First-principles data

At the PBEsol on r2SCAN geometries level, Ti replacing Ru at the peak of the γ-surface path for a 1/3[$\bar{1}$2$\bar{1}$0] displacement on (10$\bar{1}$0) in Ru (#194) (remark: not checked against measurements; the reference site may not be converged) shows a ΔE$_{seg}$ (site adjacent to the fault plane, nearest position, negative = segregation favored) of -0.462 eV.

At the HSE06 on r2SCAN geometries level, an O atom (bonded to 1 Ga and 2 Zn; 3.07 Å from the defect) at interstitial H (charge -1; as a hydroxyl; nearest metals Ga at 2.3 Å, Zn at 2.4 Å, Zn at 2.5 Å, Zn at 2.6 Å and Zn at 2.6 Å) in amorphous oxide with a metal composition of In:Ga:Zn = 1:3:6 (remark: such values missed their lab check; a learned potential made the glass; metals trap two of the electrons, and in HSE06 such forms are almost never as stable as charge +1; includes a lasting rearrangement of the glass) shows a C_Q(¹⁷O) of 5.39 MHz.

At the r2SCAN+rVV10 level, the reaction O-H* + MoCl5 → O-MoCl4* + HCl at a full inhibitor layer of butanoic acid (bound by nPrCOOH + OH* → C4H7O2* + H2O; 4.5 per nm²) on amorphous Al2O3 with 7.2 OH per nm² (1.11 nm² cell) (remark: not checked against measurements; from a constrained structure, not a true saddle; one patch of a glass that a learned potential made; the slab has a lower form) shows a transition-state energy relative to the separated reactants of 3.08 eV, an activation barrier relative to the adsorbed state of 3.65 eV and a transition-state destabilization by the inhibitor (positive if raised), inhibited minus uninhibited surface at their respective best sites of 4.40 eV.

At the DD-r2SCAN level, a Cu dopant on an Y site (Cu$_{\mathrm{Y}}$) in C-type O$_3$Y$_2$ (most stable geometry for each charge state) (remark: not checked against measurements) shows an Ω$_{rel}$ at q = 0 of -13.8 Å3.

According to r2SCAN-D4/SMD//B3LYP-D4, the aqueous oxidation of the Si-H bond of SiH(SiH3)2-H (a cluster model of silicon) by HO2⁻ (3 further explicit waters, etchant at 1 mol/L, multistep oxidation) (remark: this method missed its lab check) has a Gibbs free energy of the reactant complex relative to the separated reactants at 25 °C of 26.4 kJ/mol, a ΔG‡(TS1) vs. separated reactants (Si–O formation, 25 °C) of 30.1 kJ/mol, a ΔG(INT) vs. separated reactants (adduct, 25 °C) of 20.1 kJ/mol, a free energy of the second transition state (H–O bond forming, Si–H and O–O bonds breaking, hydrogen transfer) with respect to the isolated reactants at 25 °C of 38.6 kJ/mol and a ΔG of the product complex vs. separated reactants (25 °C) of -411.4 kJ/mol.

According to transition-state theory on ωB97M-V//r2SCAN+rVV10, the reaction O-H* + Hf(OtBu)4 → O-Hf(OtBu)3* + tBuOH (Hf(OtBu)4 = tetrakis(tert-butoxo)hafnium) at a full inhibitor layer of acetic acid (bound by AcOH + OH* → C2H3O2* + H2O; 3.4 per nm²), less one molecule per cell, on amorphous SiO2 with 4.1 OH per nm² (1.45 nm² cell, gas at 10 Pa) (remark: not checked against measurements; an unconfirmed saddle; one patch of a glass that a learned potential made; the slab has a lower form; with estimated vibrations) has an E$_a$(from adsorbed state, 250 °C) in the Arrhenius rate law of 0.25 eV, a decadic logarithm of the rate coefficient in s⁻¹ for reaction out of the adsorbed state at 250 °C of 10.6, a log10(k$_{rev}$/s⁻¹) at 250 °C of 6.6 and a decadic logarithm of the reaction probability per incident molecule at 250 °C of -1.1.

At the r²SCAN level, Mn-doped polar orthorhombic Hf$_{0.5}$Zr$_{0.5}$O$_2$ (Pca2₁) with Mn on 3.12% of cation sites and charge-compensating vacancies on 1.56% of O sites (zero stress, single Zr$_{16}$Hf$_{15}$MnO$_{63}$ SQS, single domain, axis 1 ∥ long axis, axis 3 ∥ P (fluorite reference)) (remark: not checked against measurements) shows an e33 of -1.20 C m⁻², an e31 of -1.68 C m⁻², an e32 of -1.59 C m⁻², an e15 of -0.26 C m⁻² and an e24 of 0.65 C m⁻².

At the rev-vdW-DF2//r2SCAN+rVV10 level, the reaction O-H* + SiPh(OMe)3 → O-SiPh(OMe)2* + MeOH (first ligand exchange) on hydroxylated m-HfO$_2$($\bar{1}$11), OH_t = 2.3 nm⁻² and OH_br = 2.3 nm⁻² (t = terminal, br = bridging) (1.31 nm² surface cell) (remark: r2SCAN+rVV10 missed its lab check on barriers; a higher saddle may lie on the way; the saddle covers only a later part of the step) shows an activation barrier relative to the start of the reaction pathway of 0.67 eV, a transition-state energy relative to the separated reactants of -1.27 eV, a reverse activation barrier measured from the adsorbed final state of 1.48 eV and an overall kinetic barrier for reaction and desorption (largest cumulative climb between any state and a later one) of 1.04 eV.

According to r2SCAN-D4//ωB97X-D3(BJ), the gas-phase dissociative ionization e⁻ + Y(vinyl)Cl2 → YCl2 + C2H3⁺ + 2 e⁻ (remark: not checked against measurements) has a thermochemical threshold at 0 K of 12.09 eV.

At the rev-vdW-DF2//r2SCAN+rVV10 level, a neutral N atom on Si's site in hydrogen-covered (000$\bar{1}$) surface of 4H-SiC (0.98 nm² supercell) (remark: r2SCAN+rVV10 missed its lab check; includes a rearrangement of the surface; the dopant has lost some of that site's bonds) shows a segregation energy from the sixth atomic layer to the second atomic layer (negative if favourable) of -0.87 eV and a segregation energy from the sixth atomic layer to the fourth atomic layer (negative if favourable) of -0.10 eV.

According to RPBE//rev-vdW-DF2, the reaction CHNH* → CH* + NH* on Si-terminated Mo5Si3(110) has an energy barrier for the surface reaction from the adsorbed initial state of 1.07 eV.

According to r2SCAN on r2SCAN+rVV10 geometries, a Cl atom (bonded to Hf; one of 4 alike) of intact adsorbed HfCl4 on β-Si3N4(10-10) with 4.5 NH2 and 4.5 NH per nm² (coverage 0.76 per nm²) has a net Bader charge of the chlorine atom in the ground state of -0.64 e, a Cl Bader charge (core-hole state, incl. hole charge) of 0.08 e, an adsorbate's uptake of Bader electrons in response to core ionisation (overstates the charge transfer) of 0.14 and an initial-state Cl 2p3/2 CLS range over like atoms (max − min) of 0.31 eV.

According to HSE06 on r2SCAN+rVV10 geometries, wurtzite AlN with Zn on 18.8% of the cation sites and compensating vacancies on 6.25% of the N sites (stress-free, one quasi-random Al39Zn9N45 cell, lowest unconstrained path found for polarization reversal in 48 formula units) (remark: not checked against measurements) has an energy barrier to polarisation reversal, ΔE$_b$ of 71.1 meV per formula unit.

At the r2SCAN+rVV10 level, a free-standing (100) film of 8 cation layers cut from tetragonal (P42/nmc) ZrO2 (indexed on a 3.6 × 3.6 × 5.2 Å cell, with 2 H2O taken up on each face per 37 Å² cell) (remark: not checked against measurements; sensitive to the arrangement of H; the k-mesh can miss a band edge) shows a bulk-referenced electron affinity (average of the two surfaces) of 1.04 eV.

According to ωB97M-V//r2SCAN+rVV10, the reaction O-H* + HfCp(OMe)3 → O-Hf(C5H5)(OMe)2* + MeOH (HfCp(OMe)3 = (cyclopentadienyl)trimethoxohafnium) on amorphous Ta2O5 with 4.7 OH per nm² (1.27 nm² cell) (remark: not checked against measurements; one patch of a glass that a learned potential made; the slab has a lower form) has a ΔE$_r$ for forming the adsorbed products from the non-interacting reactants of -2.25 eV, a net reaction energy with reactants and products at infinite separation of -1.07 eV and a product desorption energy of 1.17 eV.

According to transition-state theory on r2SCAN+rVV10 (no better than guessing on published processes), the initial uptake of MoCl5 after the inhibitor pyrrole (100 Pa; a layer with a one-molecule gap in each cell wherever it stays) on bare Mo(110) vs. amorphous Si$_3$N$_4$, NH$_2$ and NH densities 4.3 and 4.3 nm⁻² (p$_{precursor}$ = 10 Pa) (remark: this method missed its lab check on sticking probabilities; first steps on ideal surfaces, not a film's selectivity; one patch of a glass that a learned potential made; the slab has a lower form; this approach missed its lab check on selectivity; uptake on Mo(110) is rough; uptake on Si3N4 is rough) has a log10[uptake rate on Mo(110) / uptake rate on Si$_3$N$_4$] at 250 °C of 0.0, a log10[uptake rate on Mo(110) / uptake rate on Si$_3$N$_4$] at 400 °C of 0.1 and a log10[uptake rate on Mo(110) / uptake rate on Si$_3$N$_4$] at 550 °C of 0.5.